Calculated properties

Task: estimate the PET-OMat-S (machine-learned potential) result for AgAlSTe in I212121.
Answer: incompressibility 44 GPa

Task: estimate the PET-OMat-S (machine-learned potential) result for Ge5 S1 Se3 Te1 in R3m.
Answer: incompressibility 34 GPa

Q: What does rVV10 give for Se4 Ta3 Te2 in Cm?
A: The incompressibility is 39 GPa.

Q: What does PET-OMat-S (machine-learned potential) give for Mo1 Rh2 in Pnma?
A: The incompressibility is 259 GPa.

Q: What does PBEsol give for TaNbMoMn in P4mm?
A: The incompressibility is 239 GPa.

Q: What does r²SCAN give for In2TeS in Pmn21 (remark: doubtful: it relaxed to a cell whose proportions differ from the given one's by over 8%)?
A: The incompressibility is 20 GPa.

Q: What does r²SCAN give for Fe1 Ni1 Sn2 V2 in I-42d?
A: The incompressibility is 158 GPa.

Task: estimate the PET-OMAD-S (machine-learned potential) result for Au1 Ge3 Pd3 Sn1 Sr2 in Cm.
Answer: incompressibility 86 GPa

Task: estimate the SevenNet-0 (machine-learned potential) result for Y3NiPtAg3 in P-62c.
Answer: incompressibility 81 GPa

Q: What does PET-OMat-S (machine-learned potential) give for Au1 Cu3 V2 in Pm?
A: The incompressibility is 147 GPa.

Task: estimate the PBEsol result for LiIn2BiSe2 in I-4m2.
Answer: incompressibility 32 GPa

Q: What does SevenNet-l3i5 (machine-learned potential) give for La4Ni4Fe3RuAl8 in I-42m?
A: The incompressibility is 97 GPa.

Q: What does PET-OMAD-S (machine-learned potential) give for Al2 As1 Ga1 In3 P5 in Cm?
A: The incompressibility is 70 GPa.

Q: What does PBEsol give for Cu2 Ni1 Ti1 in P4/nmm?
A: The incompressibility is 170 GPa.

Task: estimate the PBEsol result for F6 Ir1 K1 in R-3m.
Answer: incompressibility 17 GPa

Task: estimate the PBEsol result for La5 O12 Si2 in C2/m.
Answer: incompressibility 147 GPa

Task: estimate the PET-OMat-S (machine-learned potential) result for Mn1 Pt2 Ta1 in I4/mmm.
Answer: incompressibility 200 GPa

Task: estimate the PBEsol result for Cu1 Ir2 Ta1 in I4/mmm.
Answer: incompressibility 291 GPa

Task: estimate the SevenNet-l3i5 (machine-learned potential) result for Sc8RuPtPd4Zn2 in C2/m.
Answer: incompressibility 104 GPa

Task: estimate the vdW-DF-cx result for Cl4 Cs1 H2 Rb1 in I422.
Answer: incompressibility 15 GPa

Task: estimate the EAM (force field) result for W5MoAl2 in P-4m2.
Answer: incompressibility 285 GPa

Q: What does HSE12s give for TaNiPdAu in F222?
A: The incompressibility is 224 GPa.

Task: estimate the PBEsol result for Nb1 W2 in P21/m.
Answer: incompressibility 273 GPa

Task: estimate the PET-OMat-S (machine-learned potential) result for Ge4 Ir2 Pt1 in C2/m.
Answer: incompressibility 109 GPa

Q: What does MACE-MPA-0+D3(BJ) (machine-learned potential) give for M'-LuTaO4 in P2/c?
A: The incompressibility is 127 GPa.

Q: What does WC give for ordered Hg0.25Cd0.75S in Amm2?
A: The incompressibility is 71 GPa.

Task: estimate the HSE06 result for Br2 Cs1 K1 O8 in R-3m.
Answer: incompressibility 12 GPa

Q: What does PBEsol give for CsTlCl2 in R3m?
A: The incompressibility is 18 GPa.

Q: What does PBEsol give for Cr1 N4 Ta4 W3 in I4mm?
A: The incompressibility is 338 GPa.

Task: estimate the MACE-MPA-0 (machine-learned potential) result for Mg3La3PdAu2 in P-62m.
Answer: incompressibility 59 GPa

Q: What does PET-MAD-S 1.6 (machine-learned potential) give for C2 Ge1 La2 Si3 Ta4 in I4mm?
A: The incompressibility is 138 GPa.

Q: What does PET-MAD-S 1.6 (machine-learned potential) give for In2Se in P21/m?
A: The incompressibility is 36 GPa.